DFT results

compound, system, theory, remark, interatomic distance between bonded Cl and W atoms [Å], height above the topmost non-hydrogen atom of the adsorbate-free surface [Å]
clean RuAl(110) surface, "Cl atom (in Cl4W; bonded to W; one of 2 alike) of reacted WCl6 (split into Cl4W (on Al and Ru) and 2 × Cl (on Al and Ru)), coverage 1.00 per nm²", r2SCAN+rVV10, other products may be lower, 2.27, 3.3